First-principles data

Q: What does r2SCAN+U give for Zn$_{4}$FeScO$_{7}$ [P3m1]?
A: The max. atomic moment is 3.78 μB and the ferromagnetic stabilization energy relative to the lowest competing magnetic order is -234 meV per magnetic atom.

Q: What does r2SCAN give for Ti$_{4}$Co$_{7}$Si$_{3}$ [R-3]?
A: The density is 6.86 g cm⁻³, the E$_{hull}$ (compound itself excluded from the hull) is 21 meV per atom, the cohesive energy (E$_{coh}$) is 5.33 eV atom⁻¹ and the N(E$_{F}$) is 0.22 per eV per atom.

Task: estimate the r2SCAN result for Sr$_{2}$MnTaO$_{6}$ [I4/m].
Answer: magnetic moment 0.00 μB per atom

Task: estimate the HSE06 result for Nb$_{4}$O$_{9}$I$_{2}$ [C2/m].
Answer: computed direct band gap 1.88 eV

Task: estimate the r2SCAN+rVV10 result for FeC7I2 [P2].
Answer: computed band gap 0.00 eV

Task: estimate the r2SCAN+rVV10 result for TiPO3F3 [P21/m] (no spin).
Answer: E$_{form}$ -3.06 eV atom⁻¹

Task: estimate the DFT (HSE06) result for CdFeF$_{4}$ [Cmmm] (start: HSE06).
Answer: energy gap E$_{g}$ of the HSE06 starting point for one-shot GW 2.19 eV

Q: What does r2SCAN give for Tl2HgI4 [P21]?
A: The E$_{form}$ is -0.59 eV atom⁻¹.

Task: estimate the r2SCAN result for KBaYF6 [F-43m].
Answer: V/N 23.4 Å3/atom

Q: What does G0W0 from r2SCAN give for NaMgBi [P4/nmm] (start: r²SCAN)?
A: The smallest direct quasiparticle gap from G0W0 on top of r2SCAN is 1.15 eV and the smallest vertical gap minus band gap by single-shot GW on r2SCAN orbitals is 0.02 eV.

Task: estimate the the RPA on the volume (on PBEsol's orbitals) result for Li$_{11}$BiO$_{8}$ [C2/m].
Answer: volume in the random-phase approximation 9.08 Å3/atom

Task: estimate the PBE result for NbMnAs [Pnma].
Answer: max. atomic moment 2.02 μB, J$_{s}$ 0.00 T, spin polarization ratio at the Fermi energy (absolute value) 0.0 % and ferromagnetic stabilization energy relative to the lowest competing magnetic order -53 meV per magnetic atom

Task: estimate the r2SCAN linear response, Monte Carlo result for Fe$_{3}$Cr$_{5}$S$_{12}$ [P1] (transition: Curie).
Answer: linear-response Curie temperature T$_{C}$ 289 K

Q: What does r2SCAN+rVV10 give for CNBr [Pmmn]?
A: The V/N is 21.2 Å3/atom.

Task: estimate the PBE result for Ho$_{2}$Au$_{5}$ [C2/m] (remark: 4f moments left out).
Answer: magnetic moment 0.00 μB per atom

Task: estimate the r2SCAN+U result for Rb2CrBr2Cl2 [Cmce].
Answer: V/N 31.4 Å3/atom